Calculated properties

- OH-covered monoclinic HfO2(-111) (2.3 terminal OH nm⁻², 2.3 bridging OH nm⁻²), band of the symmetric C-H stretch of CH3 bonded to In (2 modes per cell) at the reacting site after the step O-H* + InMe3 → O-InMe2* + CH4, supercell cross-section 1.3 nm²: rev-vdW-DF2 (remark: not checked against measurements; the product may have lower forms) surface-normal component of the infrared intensity per cell 5.4 km/mol
- α-cristobalite SiO2(101) with 4.9 single silanols per nm², band of the Si-O stretch of OH bonded to Hf and Si (one mode per cell) at the reacting site after the step O-H* + Hf(OMe)4 → O-Hf(OMe)3* + MeOH, 1.6 nm² cell: r2SCAN+rVV10 (remark: the product may have lower forms) average length of the stretching bonds 1.665 Å, Cartesian IFC between the bonded atoms in the bond direction 20.2 eV/Å²